First-principles data

Rb7Th2Se8 (P-1, triclinic)
functional: r2SCAN
formation energy from the elements: -1.61 eV/atom

Sc2IrO6 (P42/mnm, tetragonal)
functional: r2SCAN
formation energy from the elements: -2.42 eV/atom